Simulation summary

We ran r2SCAN+D4 on BiSb24As7S48 (Cm) and found that its magnetic moment per atom is 0.00 μ_B/atom.

When a (100) slab of Sb$_{2}$Te$_{3}$ (antimony(III) telluride) (Pnma) is calculated with r2SCAN+rVV10, the CBM depth below vacuum (semi-local functional) is 4.15 eV and the ionization energy (IE) calculated with a semilocal XC functional is 4.56 eV.

We ran G0W0 with spin-orbit coupling on SrCa2O3 (P-3m1) and found that its computed band gap E$_{g}$ is 6.00 eV.

When Sr2RhCu2 (Immm) is calculated with DFT-r2SCAN, the shear modulus of elasticity is 23 GPa and the Young's modulus (Y) is 62 GPa.

We ran DFT-PBEsol on the (0001) YHf$_{2}$N$_{3}$ surface (P-3m1) and found that its work function φ is 3.48 eV.

We ran DFT-HSE06 on AgCuCdSiS$_{4}$ (I-4) and found that its computed minimum direct energy gap is 2.12 eV and its computed band gap including spin-orbit coupling is 2.10 eV.

We ran DFT-r2SCAN on NaAsTeO6 (P-31c) and found that its shear modulus of elasticity is 42 GPa and its Young's modulus (Y) is 106 GPa.

When double perovskite strontium aluminum tantalate (Fm-3m) is calculated with r2SCAN+rVV10, the E$_{f}$ is -3.44 eV per atom.